DFT results

r2SCAN molecular dynamics gives one impact of a neutral 5 eV Cl atom on clean Si(100)-p(2×2) with buckled dimers (launched straight down at a 0 K slab, toward a spot 0.1 Å from the highest Si atom, on a line 0.10 Å from a top Si and 1.82 Å from another Si 1.4 Å below the top, depths counted down from the highest host atom, negative values lying above it) (remark: one trajectory, not a mean) an increase in potential energy at t = 1.3 fs of -0.73 eV, an increase in potential energy at t = 12.4 fs of -1.30 eV, an increase in potential energy at t = 22.8 fs of -2.60 eV, an increase in potential energy at t = 32.3 fs of -2.89 eV, an increase in potential energy at t = 38.6 fs of 0.25 eV and an increase in potential energy at t = 67.6 fs of -0.08 eV.